With r2SCAN meta-GGA, we obtain for orthorhombic CuInSeS [I212121] a r2SCAN electron-phonon coupling constant λ at a doping of 0.05 holes per atom of 0.121, a logarithmic average frequency of the Eliashberg function α²F(ω) from r2SCAN with 0.05 doped holes per atom of 10.9 meV, a r2SCAN-based critical temperature for superconductivity in anisotropic theory under p-type doping of 0.05 holes per atom of 0.0 K and a r2SCAN superconducting transition temperature at a doping of 0.05 holes per atom of 0.0 K.
With DD-r2SCANH with spin-orbit coupling, we obtain for monoclinic Ca3MoO6 [P21/c] a minimum direct energy gap less the fundamental gap with the dielectric-dependent hybrid DD-r²SCANH of 0.19 eV.
Calculations on BiInSe3 [R3m] with r2SCAN+rVV10 yield a shear modulus μ of 15 GPa and an elastic modulus of 39 GPa.
With r2SCAN+rVV10, we obtain for the α-MgSO4(112) surface a surface energy γ of 0.65 J m-2.
Calculations on antiperovskite Mn4N [Pm-3m] with r2SCAN meta-GGA yield a volumetric mass density of 6.18 g/cm³, an atomization energy per atom of 3.85 eV atom⁻¹ and a DOS at EF of 0.441 per eV per atom. Experimentally, Mn4N (Pm-3m) has a density of 6.76 g/cm³ (X-ray).
Calculations on orthorhombic Ba2Pt3 [Cmce] with r2SCAN meta-GGA yield a shear modulus μ of 26 GPa and an elastic modulus of 70 GPa.
With r2SCAN+DMFT at 600 K, we obtain for monoclinic InIrO4 [P21/c] (remark: with mostly assumed scattering) an electronic thermal conductivity κe in the paramagnetic state at 600 K from DMFT of 8.3 W/m·K.
Calculations on orthorhombic PTeO5 [Pnma] with r2SCAN meta-GGA yield a calculated electronic band gap of 0.00 eV.
With r2SCAN meta-GGA, we obtain for hexagonal TmMn6Ga2Sn4 [P6/mmm] (remark: 4f moments left out) a total magnetic moment per atom of 0.00 μB/atom.
Calculations on Zr8C4N3 [P4332] with r2SCAN+rVV10 yield a middle principal plasma frequency normalised by the highest of 1, a total solar absorptance of a smooth, flat surface of 45 %, a light transmittance τv of a layer of thickness 10 nm under daylight illumination of 47 %, a plasmonic quality factor −ε1/ε2 at 1064 nm of 0.39, a reflectance at 1064 nm of 68 % and a reflectance difference between polarizations at 1064 nm of 0 points.
Calculations on hexagonal BaSrNi2O6 [P-6m2] with r2SCAN with the gap of HSE06, with independent particles yield a k_film(193 nm) of 1.17, a film n at 193 nm of 1.66 and an absorber thickness for OD = 3 at λ = 193 nm of 91 nm.
With r2SCAN meta-GGA, we obtain for the tetragonal Li2EuSiSe4(110) surface [I-42m] a surface energy γ of 0.45 J m-2.